Simulation summary

With r2SCAN, we obtain for Cl substituting for Si at the coincidence interface of Si-terminated CoSi2(111) with Ru(0001) (one solute atom per 0.86 nm², matched at 7:13 surface cells, rotated by 5.2°, Ru strained by 2% and 2%) (remark: not checked against measurements; an idealized interface, with no sites tried inside the Ru; the conductor would break within itself first) a free-surface segregation energy from a substitutional site in bulk CoSi2 (negative if bound) (solute on the Ru fracture surface) of -3.96 eV.
With r2SCAN, we obtain for P substituting for Co at the coincidence interface of Si-terminated CoSi2(111) with Si-terminated 3C-SiC(111) (one solute atom per 1.10 nm², matched at 9:13 surface cells, rotated by 13.9°, SiC strained by 1.5% and 1.5%) (remark: not checked against measurements; an idealized interface, with no sites tried inside the SiC) a fracture-surface segregation energy of a substitutional solute relative to bulk CoSi2, solute on the CoSi2 side (negative if bound) of -1.73 eV.
Calculations on B-for-Si substitution at the Si-terminated CoSi2(111)/N-terminated TaN(0001) (WC-type) CSL interface (one solute atom per 0.86 nm², matched at 7:12 surface cells, rotated by 10.9°, TaN strained by -2.2% and -2.2%) with r2SCAN (remark: not checked against measurements; an idealized interface, with no sites tried inside the TaN; a lower structure may exist; the clean interface may be only metastable; the conductor would break within itself first; the fracture surfaces are metastable) yield a fracture-surface segregation energy of a substitutional solute relative to bulk CoSi2, solute on the CoSi2 side (negative if bound) of -0.75 eV.
With r2SCAN, we obtain for P substituting for Co at the coincidence interface of Si-terminated CoSi2(111) with Ti(0001) (one solute atom per 0.86 nm², matched at 7:12 surface cells, rotated by 10.9°, Ti strained by -2.2% and -2.2%) (remark: not checked against measurements; an idealized interface, with no sites tried inside the Ti; the partner has distorted; the fracture surfaces are metastable; the host has moments that may be an artifact; the interface was relaxed in a higher electronic state; the conductor would break within itself first) a fracture-surface segregation energy of a substitutional solute relative to bulk CoSi2, solute on the CoSi2 side (negative if bound) of -1.51 eV.
Calculations on the Sb_Si substitutional defect at the coincidence-site-lattice interface of Si-terminated CoSi2(111) with β-phase Si3N4(0001) (one solute atom per 0.49 nm², matched at 4:1 surface cells, rotated by 0°, Si3N4 strained by -1.2% and -1.2%) with r2SCAN (remark: not checked against measurements; an idealized interface, with no sites tried inside the Si3N4; the fracture surfaces are metastable) yield a fracture-surface segregation energy of a substitutional solute relative to bulk CoSi2, solute on the CoSi2 side (negative if bound) of -2.41 eV.